We ran vdW-DF2 on the neutral vanadium vacancy in VCa2O3 [Immm] (relative to the pure elements, supercell of 36 atoms) (remark: doubtful: it includes the strain energy of another functional's geometry) and found that its formation energy is -0.12 eV.
When a neutral O interstitial in KMgAgS2 [P2/c] (40-atom cell, from the pure elements) is calculated with PBEsol, the formation energy is -1.02 eV.
When the neutral Y self-interstitial in W4YO12 [I4/mmm] (relative to the pure elements, supercell of 34 atoms) is calculated with r2SCAN (remark: doubtful), the formation energy is -3.66 eV.
When the neutral Te vacancy in Zn4Se3Te [Pmm2] (relative to the pure elements, supercell of 32 atoms) is calculated with HSE06+D3(BJ) (remark: doubtful: it includes the strain energy of another functional's geometry), the formation energy is 2.48 eV.
When the neutral Sb vacancy (5-fold site) in Rh4YSr2Sb3 [P-4m2] (relative to the pure elements, supercell of 30 atoms) is calculated with PET-OMat-S (machine-learned potential), the formation energy is 3.27 eV.
We ran PET-OMat-S (machine-learned potential) on the neutral Fe vacancy in GaFeCr2N [P4/mmm] (relative to the pure elements, supercell of 30 atoms) and found that its formation energy is 0.37 eV.
We ran r2SCAN on a neutral Cr-on-Rh antisite (site 2 of 2) in CrMnRh6 [P-6m2] (24-atom cell, from the pure elements) and found that its formation energy is 0.32 eV.
We ran SevenNet-l3i5 (machine-learned potential) on the neutral Br vacancy in MnTl2Cl2Br4 [I4/mmm] (relative to the pure elements, supercell of 36 atoms) and found that its formation energy is 0.32 eV.
When neutral antisite Pt on the Ni sublattice (site 3 of 3) in Ni3Pt3Fe2 [Pmmm] (relative to the pure elements, supercell of 32 atoms) is calculated with SOGGA (remark: doubtful: it includes the strain energy of another functional's geometry), the formation energy is -0.01 eV.
We ran r2SCAN on neutral antisite Y on the In sublattice (next to 6 Pd) in InPdPtY [P-3m1] (relative to the pure elements, supercell of 32 atoms) and found that its formation energy is 0.05 eV.
When a neutral Ag-on-Sr antisite in BaSrAgSb [F-43m] (32-atom cell, from the pure elements) is calculated with HSE06 (remark: doubtful: it includes the strain energy of another functional's geometry), the formation energy is 2.18 eV.
We ran r2SCAN on the neutral P vacancy in Al3GaN3P [Amm2] (relative to the pure elements, supercell of 64 atoms) and found that its formation energy is 0.21 eV.
We ran HSE06 on neutral antisite Al on the Ga sublattice (site 2 of 4) in Al4Ga4P7As [P1] (relative to the pure elements, supercell of 32 atoms) (remark: doubtful: it includes the strain energy of another functional's geometry) and found that its formation energy is -0.45 eV.
We ran PET-MAD-S 1.6 (machine-learned potential) on a neutral P-on-Se antisite (site 3 of 3) in La8P3Se5 [R-3m] (32-atom cell, from the pure elements) and found that its formation energy is 0.95 eV.
When the neutral In vacancy in InAuTe2 [Pbcn] (relative to the pure elements, supercell of 32 atoms) is calculated with r2SCAN+rVV10+SOC (remark: doubtful: it includes the strain energy of another functional's geometry), the formation energy is 2.50 eV.
We ran r2SCAN on the neutral Al vacancy (site 2 of 3) in AlGaAs2 [P3m1] (relative to the pure elements, supercell of 48 atoms) (remark: doubtful) and found that its formation energy is 4.21 eV.